[PBEsol] SnCdO2 [P4mm], at 2 GPa (remark: doubtful: the average over energy may be far from the value at the Fermi level itself, and can even change the other way): density of states within about 0.4 eV of the Fermi energy = 0.305 states/eV per atom